Simulation summary

crystal	case	functional	remark	closest bonding distance of adsorbate B to surface N [Å]	d_min(H···Cl) for N-H···Cl hydrogen bonds donated by the surface [Å]	largest change in B-Cl bond length on adsorption [Å]
BCl3 adsorbed on amorphous Si3N4 with 4.3 NH2 and 4.3 NH per nm²	coverage 0.86 per nm², intact	r2SCAN+rVV10	one small patch, and a learned potential made the glass; the surface is metastable, as it has a lower form	1.55	2.39	0.140